{"formula": "amorphous HfO2 surface at a coverage of 6.7 OH per nm²", "case": "adsorbed product of the step O-H* + O-Hf(C5H5)(NMe2)2* → (O)2Hf(C5H5)(NMe2)* + HNMe2 (earlier: HfCp(NMe2)3 binds at O-H and loses NMe2 as HNMe2), adsorbed at an areal density of 0.84/nm²", "xc": "r2SCAN on r2SCAN+rVV10 geometries", "remark": "one small patch, and a learned potential made the glass; the product may have lower forms", "shift of the vacuum level by the adsorbate (relative to the adsorbate-free surface) [eV]": 0.08}
{"formula": "monoclinic gallium oxide", "case": "C incorporated on the O sublattice neighboring Mg incorporated on the Ga sublattice, charge +2, spin 1/2, on the O site with 3 Ga at a mean 1.91 Å and the Ga site with 6 O at a mean 2.00 Å, about C1 symmetry, nucleus: O with 1 C at 1.37 Å and 2 Ga at 1.94 to 2.19 Å, 1.37 Å from the atom with the most spin", "xc": "r2SCAN on HSE06 geometries", "remark": "in a test radical the isotropic part was over 25% off the all-electron value", "isotropic ¹⁷O hyperfine coupling a [MHz]": -18.5, "axial ¹⁷O hyperfine coupling b (A∥ = a + 2b) [MHz]": -14.1}
{"formula": "In(OH)2(H2O)–PH2 + H3O⁺(aq) (In–P acid hydrolysis, InP cluster model)", "case": "6 more waters included explicitly, 1 mol dm⁻³ etchant, proceeds by hydrolysis", "xc": "ωB97M-V/SMD//B3LYP-D4", "remark": "this method missed its lab check; includes the metal's uptake of water; the metal may hold too few waters", "electronic energy of the reactant complex relative to the separated reactants [kJ/mol]": -128.2, "electronic energy of the first transition state relative to the separated reactants (H transfer) [kJ/mol]": -28.0, "electronic energy of the intermediate relative to the separated reactants (with the bond whole and no new group other than water on the metal) [kJ/mol]": -96.8, "electronic energy of the product complex relative to the separated reactants [kJ/mol]": -97.4}
{"formula": "wurtzite AlN", "sg": "P63mc", "case": "C on N's site next to S on N's site, charge +1, spin 1/2, about Cs symmetry, nucleus: C with 4 Al at 1.94 to 2.03 Å, part of the defect and with the most spin", "xc": "PBEsol on HSE06 geometries", "isotropic ¹³C hyperfine coupling a [MHz]": 31.1, "axial ¹³C hyperfine coupling b (A∥ = a + 2b) [MHz]": 50.2, "net spin on the atom (in its Voronoi cell) [electrons]": 0.564}
{"formula": "a-In-Zn-O (cation ratio In:Zn = 1:2)", "case": "O atom (bonded to 2 In and 2 Zn; 3.03 Å from the defect) at an O vacancy holding two H (charge 0; as two H on metals; the missing O was bonded to 1 In and 3 Zn; nearest metals Zn at 1.8 Å, In at 1.8 Å, Zn at 2.2 Å, Zn at 2.7 Å and In at 3.2 Å)", "xc": "DFT (r2SCAN)", "remark": "not checked against measurements; a learned potential made the glass; with the core hole its sign may differ", "initial-state O 1s binding-energy shift (relative to its element's mean in the defect-free film) [eV]": 0.07, "initial-state O 1s binding-energy shift (relative to the same atom without the defect) [eV]": 0.01}
{"formula": "HZO", "sg": "Pc, no. 7", "case": "Ga incorporated on the Hf sublattice neighboring Sc incorporated on the Hf sublattice, polar orthorhombic phase, Hf and Zr in alternate (001) planes, charge -1, spin 1/2, about C1 symmetry, nucleus: O with 1 Sc at 2.05 Å, 1 Zr at 2.11 Å and 1 Hf at 2.17 Å, 2.69 Å from the atom with the most spin", "xc": "r2SCAN on HSE06 geometries", "remark": "this charge is never the stable one", "quadrupole coupling eQVzz/h of ¹⁷O [MHz]": 1.56, "net spin on the atom (in its Voronoi cell) [electrons]": 0.083}
{"formula": "initially bare (100) surface of ZrN after replacing 4.8 N per nm² with 2 O each", "case": "0.84 nm² supercell", "xc": "rev-vdW-DF2//r2SCAN+rVV10", "remark": "a rebuilt layer, which a real surface needn't reach", "work function [eV]": 3.72, "change in work function from the unmodified surface [eV]": 1.00}
{"formula": "COOH(ads) on Rh(211) (1.7 CH3C5H4/nm² preadsorbed)", "case": "supercell area of 1.78 nm²", "xc": "RPBE//rev-vdW-DF2", "remark": "the same calculation in rev-vdW-DF2 missed its lab check on clean surfaces; the layer has a lower arrangement that the search missed", "formation energy (against H2O(g), CH4(g) and H2(g)) [eV]": 1.48}
{"formula": "SiO2-covered Si(001) strained by 1.5% in biaxial compression", "case": "Si atom (bonded to 3 O at 1.61 to 1.64 Å and 1 Si at 2.39 Å; 1.2 Å from the defect's centre; 3.3 Å into the amorphous SiO2 from the interface) at an O vacancy (charge 0; 2.7 Å into the amorphous SiO2 from the interface) in a stack", "xc": "hybrid DFT (HSE06)", "remark": "one small model of the interface", "intrinsic-atomic-orbital (IAO) charge of Si (ground state) [e]": 1.40}
{"formula": "clean Mo(110) surface after addition of 7.2 Br/nm²", "case": "recoil ejection of MoBr from the surface, outward-normal kick to the whole MoBr group incl. shared ligands, 10 Mo-Mo, 1 Mo-Br and 2 Br-Mo bonds to the surface, Mo 2.07 Å below the highest atom, 0.84 nm² cell, 0 K", "xc": "r2SCAN molecular dynamics", "remark": "not checked against measurements", "outward kinetic energy left to the MoBr once it has escaped (estimated after a recoil of 11.04 eV) [eV]": 0.00, "outward kinetic energy left to the MoBr once it has escaped (estimated after a recoil of 11.65 eV) [eV]": 0.26}
{"formula": "a-InGaZnO (In:Ga:Zn = 3:2:1)", "case": "Zn atom (neighbours O at 1.97, 1.99 and 2.00 Å; H at 1.71 Å; nearest metal Ga at 3.06 Å; 1.71 Å from the defect) at interstitial H (charge -1; as H on metal; nearest metals Zn at 1.7 Å, In at 1.8 Å, In at 2.6 Å, In at 3.3 Å and Ga at 3.7 Å)", "xc": "r2SCAN ΔSCF", "remark": "not checked against measurements; a learned potential made the glass; usually not the lowest form at this charge; without the cell's charged background, about 0.2 eV higher per unit of positive charge", "core-level Zn 2p binding-energy shift (relative to its element's mean in the defect-free film) [eV]": 0.25}
{"formula": "Si2H6 on Si-terminated TaSi2(10-12) with 7.9 preadsorbed CH3 per nm²", "case": "supercell area of 1.53 nm²", "xc": "rev-vdW-DF2", "remark": "this method missed its lab check on clean surfaces; the surface itself rearranges; an adsorbed state may be short-lived; it may split as it lands; the layer has a lower arrangement that the search missed", "adsorption energy (negative if bound) [eV]": -0.29}